First-principles data

When Mg1 Ni1 O6 Ti2 (R3, No. 146) is calculated with PW91, the theoretical band gap is 1.38 eV.

When Pt2S3Se (P3m1) (on the lattice of Sn2S3Se) is calculated with r2SCAN+rVV10, the theoretical band gap is 0.37 eV.